Simulation summary

We ran HSE06 on Tc on In's site in bixbyite In2O3 (Ia-3) (charge +1, spin 3/2, on the In site with 6 O at a mean 2.18 Å, about S6 symmetry, nucleus: O with 1 Tc at 2.04 Å and 3 In at 2.19 to 2.27 Å, 2.04 Å from the atom with the most spin, mean of 6 alike) and found that its ¹⁷O Fermi contact term is -0.13 MHz, its ¹⁷O dipolar hyperfine coupling T (A∥ = a_iso + 2T) is 2.05 MHz, its e²qQ/h for ¹⁷O is -2.33 MHz, its nuclear quadrupole coupling asymmetry η is 0.72, its net unpaired spin inside the atomic Voronoi polyhedron is 0.062 electrons and its p-projected spin magnetization within the atom's PAW sphere is 0.020 electrons.
When a dangling bond of N3≡Ga• type near the SiO2 interface with both polar faces of Al0.25Ga0.75N (0.6 Å into the Al0.25Ga0.75N from interface 1, the metal face, (0001), of Al0.25Ga0.75N against SiO2, total charge 0, reaction: among the atoms of Ga• + NH3, a step that breaks N-H and forms Ga-H) is calculated with LC-ωPBE + transition-state theory with a kT/h prefactor (remark: one path at one site in one model; a more direct path may be much lower; not checked against measurements), the decadic logarithm of the forward rate constant in 1/s, corrected for zero-point energy, at 125 °C is -3.4 and the decadic logarithm of the forward rate constant in 1/s, corrected for zero-point energy, at 400 °C is 3.5.
We ran HSE06 on r²SCAN geometries on an In atom (neighbours O at 2.07, 2.16, 2.19, 2.25 and 2.32 Å; nearest metal Ga at 2.97 Å; 2.25 Å from the defect) at an O vacancy holding one H (charge 0; as H on metal; the missing O was bonded to 2 In and 2 Zn; nearest metals In at 1.9 Å, Zn at 2.2 Å, In at 2.3 Å, Zn at 2.3 Å and In at 3.3 Å) in a-InGaZnO (In:Ga:Zn = 4:2:3) (remark: a learned potential made the glass; this form is never the stable one in HSE06) and found that its s-projected atomic spin population (PAW sphere) is 0.038 electrons, its p-projected spin density integrated over the atomic PAW sphere is 0.032 electrons and its l = 2 spin population in the atom's PAW augmentation sphere is 0.008 electrons.
We ran RPBE//rev-vdW-DF2 on H2 adsorbed on Ir(111) precovered with 2.5 Me-amd per nm² (1.61 nm² cell, Me-amd: N,N'-dimethylacetamidinate) (remark: the same calculation in rev-vdW-DF2 missed its lab check on clean surfaces; the clean surface's cell may differ in width) and found that its change in adsorption energy relative to the clean surface (positive = weaker binding) is 0.02 eV.
When the aqueous cleavage of the Si-O bond of SiF-O at a corner of the cube Si8O12, whose other corners bear H (a cluster model of SiO2) by acid hydrolysis with H3O⁺ (3 additional explicit H₂O, etchant at 1 mol L⁻¹, associative reaction path) is calculated with ωB97M-V/SMD//B3LYP-D4 (remark: this method missed its lab check; probably too high, as the hydronium must stay beside the bond), the free energy of the pre-reaction complex with respect to the isolated reactants at 25 °C is 42.5 kJ/mol, the Gibbs energy of activation Δ‡G for TS1 measured from the isolated reactants (formation of the Si-O bond, 25 °C) is 102.8 kJ/mol, the Gibbs free energy of the intermediate (adduct) relative to the separated reactants at 25 °C is 99.5 kJ/mol, the G(TS2) − ΣG(isolated reactants) for Si–O bond breaking with 2 H transfers at 25 °C is 107.1 kJ/mol and the Gibbs energy ΔG of the post-reactive complex relative to the reactants at infinite separation (25 °C) is 48.4 kJ/mol.
When Ni on Y's site in cubic Y2O3 (Ia-3) (charge -2, spin 1/2, on the Y site with 6 O at a mean 2.28 Å, about C1 symmetry, nucleus: Y with 6 O at 2.22 to 2.33 Å, 3.24 Å from the atom with the most spin) is calculated with DD-PBE0 on HSE06 geometries, the net unpaired spin inside the atomic Voronoi polyhedron is -0.012 electrons.
We ran r²SCAN+rVV10 on a vacuum-separated HfO2 (001) slab containing 6 cation layers and constructed from the monoclinic structure (space group P21/c) (2×1 supercell, non-passivated, 1 Nb_Hf and 1 N_O in each 53 Å² cell, dopants placed in the second cation layer) (remark: not checked against measurements) and found that its niobium dissolution energy (monoclinic NbON in, monoclinic HfO2 out) is 0.467 eV per Nb and its doping-induced shift of the dopant-side vacuum level relative to the far-side vacuum level is -0.15 eV.
When the band of the Si-O stretch of OH bonded to Si (mixed with the motion of the slab's own bonds; bend of OH bonded to Si; the higher in wavenumber of 2 such; 3 modes per cell) at the reacting site before the step O-SiMe3* + [AlMe2(OiPr)]2 → O-Al2Me3(OiPr)2* + SiMe4 (earlier: SiMe3(NMe2) binds at O-H and loses NMe2 as HNMe2) on low-cristobalite SiO2(101) (single-silanol coverage: 4.9 nm⁻²) (1.6 nm² supercell) is calculated with rev-vdW-DF2, the avg. bond length (stretching bonds) is 1.640 Å.
When the reaction SiFI3* → SiFI2* + I* on Si-terminated ZrSi2(021) (axes c < a < b) is calculated with harmonic transition-state theory on rev-vdW-DF2 (remark: this method missed its lab check on barriers; the saddle is mainly another motion than the bond's breaking), the decadic logarithm of the forward rate coefficient in s⁻¹ at 200 °C is 12.2, the decadic logarithm of the forward rate coefficient in s⁻¹ at 300 °C is 12.2, the decadic logarithm of the forward rate coefficient in s⁻¹ at 400 °C is 12.2, the log10 of the reverse rate constant in s⁻¹ at 300 °C, per site at unit coverages is -2.7 and the log10 of the reaction probability per incident gas molecule at 300 °C is 0.0.
We ran r²SCAN on Co replacing Hf (CoHf) in hafnon (HfSiO4) (spin magnetic moments of 6 and 5 μB in charge states +1 and 0, respectively) (remark: the same atoms are lower as another defect; the spin is unsure; one charge would lose its carrier to a band; depends on the cell's size; from an extrapolated curve; such barriers missed their lab check, and real ones can be far lower) and found that its Marcus-theory energy barrier to hole capture, initial charge 0 is 0.17 eV.
When Lu replacing Hf (LuHf) in ferroelectric orthorhombic HfO2 (charge +1, spin 1, about C1 symmetry, nucleus: O with 2 Hf at 2.02 to 2.13 Å and 1 Lu at 2.39 Å, 2.96 Å from the atom with the most spin) is calculated with PBEsol on HSE06 geometries (remark: a lower, rearranged state exists; the electron may be partly the host's own), the ¹⁷O Fermi contact term is -11.4 MHz, the ¹⁷O dipolar hyperfine coupling T (A∥ = a_iso + 2T) is -26.3 MHz, the e²qQ/h for ¹⁷O is -5.28 MHz and the net unpaired spin inside the atomic Voronoi polyhedron is 0.355 electrons.
We ran PBE0-D3(BJ)//ωB97X-D3(BJ) on the product complex of the gas-phase ligand exchange TiHCpCl2 + SiH4 → TiH2CpCl + SiH3Cl (singlet state) (remark: not checked against measurements) and found that its enthalpy change from the free reactants at 298 K is 32.4 kJ/mol.
We ran PBEsol on r²SCAN+rVV10 geometries on a freestanding (0001)-oriented film of wurtzite ZnO (P63mc, 6 cation layers thick) ((2×2) surface cell of 36 Å², F⁻ added to the positive face and H⁺ to the negative face, 3 of each) (remark: not checked against measurements; unsure, as the film's gap is nearly or fully closed in r2SCAN+rVV10; sensitive to the arrangement of H) and found that its E_vac at the face with positive polarisation charge referenced to E_vac at the face with negative polarisation charge is 5.55 eV.
When Cd replacing Si (CdSi) in zircon (ZrSiO4) is calculated with r²SCAN with HSE06 band edges (remark: the host's gap may be too narrow), the (2−/−) double acceptor level above the valence band is 2.17 eV and the (2−/−) double acceptor level below the conduction band is 4.28 eV.
When Ar trapped at a vacancy in Ta (No. 229) is calculated with r²SCAN+rVV10 on rescaled r²SCAN geometries (remark: not checked against measurements), the log10 of the vacancy concentration per host atom required to trap 50% of the Ar at 100 °C is -61.6, the log10 of the vacancy concentration per host atom required to trap 50% of the Ar at 400 °C is -34.6 and the log10 of the vacancy concentration per host atom required to trap 50% of the Ar at 800 °C is -22.1.
When SiH3CH3* → CH3* + SiH3* on Br-precovered, Si-terminated NbSi2(10-12) (6.5 Br/nm²) (1.53 nm² surface supercell) is calculated with harmonic transition-state theory on optB88-vdW//rev-vdW-DF2 (remark: the same calculation in rev-vdW-DF2 missed its lab check on clean surfaces' barriers; the surface itself rearranges; an adsorbed state may be short-lived; the layer rearranges into a higher form than its reference, and a lower one may exist), the decadic logarithm of the forward rate coefficient in s⁻¹ at 200 °C is -9.1, the decadic logarithm of the forward rate coefficient in s⁻¹ at 300 °C is -5.7 and the decadic logarithm of the forward rate coefficient in s⁻¹ at 400 °C is -3.4.
When single Cs atom on freestanding 1T-HfSe2 monolayer with one Se vacancy in the top Se layer (adsorbed state reached from the upper face, periodic substrate layer of 47 atoms) is calculated with HSE06+rVV10 on r²SCAN+rVV10 geometries, the HOMO energy relative to the vacuum level on the atom's side is -4.10 eV and the energy of the lowest unoccupied state referenced to the atom-side vacuum level is -3.85 eV.
When Sn replacing Zn (SnZn) in sphalerite ZnTe (charge state 0, optimized geometry with off-center Sn, similar to an interstitial-vacancy complex) is calculated with HSE06 (partly with r²SCAN force constants) + T-matrix and Boltzmann transport (remark: the same calculation in r2SCAN missed its lab check), the defect concentration for a 10% reduction in lattice thermal conductivity at 300 K is 5.3e+18 cm⁻³ and the defect concentration for a 50% reduction in lattice thermal conductivity at 300 K is 7.4e+19 cm⁻³.
We ran ωB97X-D3(BJ) on the gas-phase silylation Ir(Me-amd)(CO)2 + Si2H6 → Ir(SiH3)(CO)2 + SiH3N(C(CH3)(NCH3))(CH3) (Me-amd: N,N'-dimethylacetamidinate) and found that its entropy change at 298 K and 1 bar from the separated reactants to the singlet activated complex of step 1 of 2 is -181.6 J/(mol K) and its zero-point energy contribution to the transition-state enthalpy relative to the separated reactants (singlet pathway, step 1 of 2) is 6.5 kJ/mol.
We ran HSE06 on vanadium replacing Bi in rhombohedral Bi2Se3 and found that its shortest V–Se bond length, q = 0 is 2.60 Å, its distance of the V atom from the lattice site, charge 0 is 0.29 Å, its shortest V–Se bond length, q = -1 is 2.68 Å and its distance of the V atom from the lattice site, charge -1 is 0.25 Å.
When Al(C2H5)F2 adsorbate on Ni2Al3(10-11), Al-terminated is calculated with detailed balance with unit sticking on r²SCAN+rVV10//rev-vdW-DF2 (remark: the same calculation in rev-vdW-DF2 missed its lab check on binding energies), the log10 of the desorption rate constant in s⁻¹ at 200 °C is -9.3, the log10 of the desorption rate constant in s⁻¹ at 300 °C is -4.6 and the log10 of the desorption rate constant in s⁻¹ at 400 °C is -1.4.
When the gas-phase oxidative addition Ru(cod)(CO)2 + Si2H6 → Ru(SiH3)2(cod)(CO)2 (cod: 1,5-cyclooctadiene) is calculated with ωB97X-D3(BJ), the ΔrS(298 K, 1 bar) is -193.5 J/(mol K) and the reaction zero-point energy change ΔE_ZPE is 15.5 kJ/mol.
When the vacancy-Ga pair (VO–GaHf) in HfZrO4 (No. 7) (on the O sublattice with 2 Hf and 1 Zr neighbours, average bond length 2.11 Å, total magnetization 0 μB for q = -1 and 1 μB for q = -2) is calculated with r²SCAN (remark: from an extrapolated curve; such values missed their lab check), the E(q = -2, Req of q = -1) − E(q = -2, Req of q = -2) is 0.71 eV and the Huang–Rhys factor on the q = -2 potential energy surface, starting from the q = -1 structure is 26.
We ran PBEsol ΔSCF on r²SCAN geometries on the vacancy-Si pair (VGa–SiGa) in zinc-blende GaP (charge -2, atom: P with 3 Ga at 2.31 to 2.32 Å, 2.1 Å from the defect) (remark: such values missed their lab check, which had only other elements; one k-point can split like atoms by about 0.3 eV) and found that its P 2p core-electron binding energy shift (ΔCEBE) relative to the pristine lattice is -1.30 eV.
We ran HSE06 on Os replacing Mg (OsMg) in B1 MgO (spin magnetic moments of 1 and 0 μB in charge states +1 and 0, respectively) (remark: the carrier changes its orbital on the way; such barriers missed their lab check, and real ones can be far lower) and found that its electron capture barrier Eb (classical, CCD, initial charge state q = +1) is 0.69 eV, its Eb (Marcus), electron capture, q = +1 is 0.69 eV and its Marcus-theory energy barrier to hole capture, initial charge 0 is 1.17 eV.
When an O atom (bonded to 4 Ga; 2.66 Å from the defect) at interstitial H (charge -1; as H on metal; nearest metals Ga at 1.7 Å, Ga at 1.9 Å, Ga at 2.7 Å, Ga at 3.3 Å and Ga at 3.4 Å) in amorphous Ga-Zn-O with Ga:Zn = 5:1 is calculated with r²SCAN (remark: not checked against measurements; a learned potential made the glass; usually not the lowest form at this charge; without the cell's charged background, about 0.2 eV higher per unit of positive charge; with the core hole its sign may differ), the initial-state ΔBE(O 1s) vs. the O mean in the defect-free film is -0.23 eV and the defect-induced initial-state shift in the O 1s binding energy of the same atom is -0.10 eV.
We ran RPBE on rescaled r²SCAN geometries on a free-standing 0.86 nm diameter [110] nanowire of Nb3Al (No. 223) (longitudinal transport at 300 K, one 24-atom Al6Nb18 unit per period) (remark: not checked against measurements; functionals differ widely on its moments) and found that its ballistic conductance for a Fermi level shift of -0.2 eV is 1.39 G₀, its ballistic conductance for a Fermi level shift of -0.1 eV is 1.20 G₀, its ballistic conductance for a Fermi level shift of +0.1 eV is 0.981 G₀ and its ballistic conductance for a Fermi level shift of +0.2 eV is 0.716 G₀.
When the reaction HfCp2(NH)* → HfCp(NH)* + (Cp)* on Hf/N-terminated HfN(100) is calculated with harmonic transition-state theory on rev-vdW-DF2 (remark: this method missed its lab check on barriers), the log10 of the reverse rate constant in s⁻¹ at 300 °C, per site at unit coverages is 8.2.
When CH3 adsorbed on Al/Cu-terminated θ-CuAl2(101) is calculated with rev-vdW-DF2, the ΔZPE of adsorption is 0.13 eV, the net atoms-in-molecules (AIM) charge of the adsorbate is -0.68 e, the work-function difference between the surface with and without the adsorbate, one adsorbate per 1.41 nm² is -0.06 eV and the highest-frequency harmonic mode of the adsorbate is 3007 cm^-1.
We ran PBE0-D3(BJ)//ωB97X-D3(BJ) on the gas-phase dissociative ionization e⁻ + Pt(CO)3(NMe3) → Pt(CO)3⁺ + NMe3 + 2 e⁻ (remark: not checked against measurements) and found that its thermochemical onset at 0 K is 8.99 eV.
We ran HSE06 on r²SCAN geometries on a Ga atom (neighbours O at 1.85, 1.86 and 1.86 Å; nearest metal Ga at 3.05 Å; 1.95 Å from the defect) with the most spin in its sphere at an O vacancy holding one H (charge 0; as H on metal; the missing O was bonded to 2 In and 1 Ga; nearest metals Ga at 2.0 Å, In at 2.0 Å, In at 2.1 Å, In at 3.7 Å and Ga at 3.7 Å) in amorphous In-Ga oxide (In:Ga = 1:1) (remark: not checked against measurements; a learned potential made the glass; it may ionize in a larger cell; this method's Ga and In couplings were 30 to 70% too small in two measured radicals; the isotropic part lacks core polarization; this form is never the stable one in HSE06) and found that its isotropic component of the ⁶⁹Ga hyperfine coupling tensor is 2992 MHz, its smallest-magnitude principal value of the ⁶⁹Ga hyperfine tensor is 2923 MHz, its principal ⁶⁹Ga HFCC (middle in magnitude) is 2924 MHz and its ⁶⁹Ga HFC tensor principal value of greatest magnitude is 3130 MHz.
We ran HSE06-D3(BJ)//r²SCAN+rVV10 on the reaction Ag(PMe3)* + Cl* → Ag vacancy + AgCl(PMe3)(g) at a top Ag atom (originally bonded to 4 Cl) on (100) AgCl (surface unit cell of 1.81 nm²) (remark: not checked against measurements; the whole slab distorted, so it may not be the real surface) and found that its E_des of the etch product is 2.41 eV.